Computed values

r2SCAN meta-GGA run on NaBC7 [Pm, no. 6] finished: average volume per atom = 11.2 Å3/atom
r2SCAN+rVV10 run on Ba2Ac2GeS3 [Pmma] finished: average volume per atom = 32.0 Å3/atom
r2SCAN meta-GGA run on Ta2Fe3Co4Pd9 [P4/mmm, no. 123] finished: average volume per atom = 13.8 Å3/atom
r2SCAN meta-GGA run on KSr2CuO3 [Pmma, no. 51] finished: average volume per atom = 17.5 Å3/atom